Calculated properties

EuSnN2 (space group P3m1), -2% biaxial strain in the (10-10) plane by PBE -> density of states within about 0.2 eV of the Fermi level 1.089 states/eV per atom, mean Fermi velocity 0.895 10⁵ m/s, spin polarisation near the Fermi level 87.30 %, largest spin moment on one atom 6.322 μB, energy relative to the unstrained cell 4.774 meV/atom, mean in-plane stress, positive in tension -2.034 GPa
LiPtGa2 (space group Fm-3m) by LDA -> density of states within about 0.2 eV of the Fermi level 0.223 states/eV per atom, mean Fermi velocity 10.79 10⁵ m/s, shear modulus (Hill average) 33.71 GPa, Young's modulus (Hill average) 92.76 GPa, elastic constant C11 136.6 GPa, elastic constant C12 118.5 GPa
ordered Ba1.5Sr0.5Bi (space group Immm), +1.5% biaxial strain in the (010) plane by LDA -> density of states within about 0.2 eV of the Fermi level 0.352 states/eV per atom
TaMo2W4Al (space group P4/mmm) by r2SCAN -> density of states within about 0.2 eV of the Fermi level 0.722 states/eV per atom
La3Si2 (space group P4/mbm), at 2 GPa by RPBE -> density of states within about 0.2 eV of the Fermi level 1.127 states/eV per atom
Ni2AuInBi (space group P3m1) by WC -> density of states within about 0.2 eV of the Fermi level 0.379 states/eV per atom
MgAl (space group R-3m), +1% uniaxial strain along [1-100] by PBEsol -> density of states within about 0.2 eV of the Fermi level 0.411 states/eV per atom, mean Fermi velocity 11.81 10⁵ m/s, energy relative to the unstrained cell 0.463 meV/atom, uniaxial stress, positive in tension 0.817 GPa
tantalum disulfide, sheet by PBE -> density of states within about 0.2 eV of the Fermi level 0.757 states/eV per atom, mean in-plane Young's modulus of the sheet 103.3 N/m
Fe3Pt2Ni3 (space group Pmmm) by r2SCAN -> density of states within about 0.2 eV of the Fermi level 0.505 states/eV per atom, spin polarisation near the Fermi level -46.82 %, largest spin moment on one atom 3.242 μB
PtNi3Si4 (space group Pm), -1.5% uniaxial strain along [010] by PBE -> density of states within about 0.2 eV of the Fermi level 0.316 states/eV per atom, energy relative to the unstrained cell 0.885 meV/atom, uniaxial stress, positive in tension -1.461 GPa
NbAl2 (space group I4/mmm), at 9 GPa by PBE -> density of states within about 0.2 eV of the Fermi level 0.652 states/eV per atom, mean Fermi velocity 4.813 10⁵ m/s
ZnGeN2 (space group P-6m2) by rVV10 -> density of states within about 0.2 eV of the Fermi level 0.439 states/eV per atom, mean Fermi velocity 3.233 10⁵ m/s
CoPdSi2 (space group P2_1), +0.5% biaxial strain in the (001) plane by LAK -> density of states within about 0.2 eV of the Fermi level 0.415 states/eV per atom
ZrTi3Si3Ge (space group Pm) by PW91 -> density of states within about 0.2 eV of the Fermi level 0.300 states/eV per atom
CaSc2NbO6 (space group R32), at 9 GPa by PBE -> density of states within about 0.2 eV of the Fermi level 0.447 states/eV per atom
Ni3Cu3Sn2 (space group Pmm2), +1% biaxial strain in the (001) plane, other dimensions held by TPSS -> density of states within about 0.2 eV of the Fermi level 0.549 states/eV per atom